As incorporated on the P sublattice in Ag3P11 in #8 (site 2a at 0.81 0 0.04, in the growth that favours it most) was studied in r2SCAN with HSE06 band edges, where its formation energy (E_F = E_g/2) equals 0.03 eV.